First-principles data

* Bi2CuO2Br3 in P4/nmm: HSE06 calculated band gap 1.84 eV
* Mn$_3$VO$_6$ in No. 1: r2SCAN+U magnetic moment per atom 0.40 μ_B/atom